Calculations on the F–Mg complex (F_{O}–Mg_{In}) in bixbyite indium(III) oxide (charge +1, spin 1/2, on the In site with 6 O at a mean 2.18 Å, about C1 symmetry, nucleus: In with 5 O at 2.08 to 2.19 Å, 2.57 Å from the atom with the most spin) with PBEsol on HSE06 geometries yield an indium-115 quadrupole coupling constant eQV_zz/h of 120 MHz and a Voronoi spin population of the atom of -0.001 electrons.